DFT results

According to RPBE, Ta_5 on clean TiN(100) (most stable configuration found, no reaction with the surface) (remark: the same calculation in r2SCAN+rVV10 missed its lab check) has a binding energy per atom against isolated adatoms (positive if bound) of 2.17 eV, an energy to detach one atom as an isolated adatom of 2.29 eV, an energy per atom relative to the bulk metal of 1.88 eV, a binding energy per atom against free atoms (positive if bound) of 5.60 eV and an energy to split into adsorbed clusters of 3 and 2 atoms of 3.59 eV. According to DFT-PBEsol, a 2-atom Ti cluster on Si(111), with one CH3 on each top Si atom (lowest form found, unreacted with the surface) (remark: the same calculation in r2SCAN+rVV10 missed its lab check; an atom lies within the surface; may include a change of the surface itself; rests on an intact structure that is metastable against reacting with the surface; the flat form isn't level) has a binding energy per atom against isolated adatoms (positive if bound) of -0.36 eV and an energy to detach one atom as an isolated adatom of -0.72 eV. At the DFT-PBEsol level, 5-atom Ir nucleus on a substrate-free MoS2 monolayer with one S vacancy for every 16 top S sites (most stable configuration found, no reaction with the surface) (remark: the same calculation in r2SCAN+rVV10 missed its lab check; each separated part has a vacancy of its own; rests on an intact structure that is metastable against reacting with the surface) shows a binding energy per atom against isolated adatoms (positive if bound) of -0.02 eV, an energy to detach one atom as an isolated adatom of -0.88 eV and an energy to split into adsorbed clusters of 3 and 2 atoms of 0.04 eV. At the DFT-PBEsol level, Ru_4 on clean ZrN(100) (most stable configuration found, no reaction with the surface) (remark: the same calculation in r2SCAN+rVV10 missed its lab check) shows a binding energy per atom against isolated adatoms (positive if bound) of 0.54 eV, an energy to detach one atom as an isolated adatom of 0.52 eV, an energy per atom relative to the bulk metal of 1.86 eV, a binding energy per atom against free atoms (positive if bound) of 5.90 eV and an energy to split into adsorbed clusters of 2 and 2 atoms of 0.72 eV. According to DFT-PBEsol, a 2-atom Au cluster on θ-TaN(0001) terminated by one monolayer of NH in the next N positions (most stable configuration found, no reaction with the surface) (remark: the same calculation in r2SCAN+rVV10 missed its lab check; an idealized termination) has a binding energy per atom against isolated adatoms (positive if bound) of 0.56 eV, an energy to detach one atom as an isolated adatom of 1.12 eV, an energy per atom relative to the bulk metal of 1.81 eV and a binding energy per atom against free atoms (positive if bound) of 1.92 eV. At the rev-vdW-DF2 level, a cluster of 2 Al atoms on a 1L h-BN sheet (most stable configuration found, no reaction with the surface) (remark: the same calculation in r2SCAN+rVV10 missed its lab check) shows a binding energy per atom against isolated adatoms (positive if bound) of 0.71 eV, an energy to detach one atom as an isolated adatom of 1.42 eV, an energy per atom relative to the bulk metal of 2.31 eV and a binding energy per atom against free atoms (positive if bound) of 1.03 eV. At the r2SCAN+rVV10 level, a 5-atom Re cluster on graphene (lowest form found, unreacted with the surface) (remark: this method missed its lab check) shows a binding energy per atom against isolated adatoms (positive if bound) of 3.75 eV, an energy to detach one atom as an isolated adatom of 5.32 eV, an energy per atom relative to the bulk metal of 4.00 eV, a binding energy per atom against free atoms (positive if bound) of 3.96 eV and an energy to split into adsorbed clusters of 3 and 2 atoms of 5.55 eV. According to DFT-PBEsol, a 6-atom tungsten nucleus on the clean monoclinic HfO2(-111) surface (most stable configuration found, no reaction with the surface) (remark: the same calculation in r2SCAN+rVV10 missed its lab check; rests on an intact structure that is metastable against reacting with the surface) has a binding energy per atom against isolated adatoms (positive if bound) of 3.52 eV, an energy to detach one atom as an isolated adatom of 4.29 eV, an energy to split into adsorbed clusters of 4 and 2 atoms of 4.88 eV and an energy to split into adsorbed clusters of 3 and 3 atoms of 5.56 eV.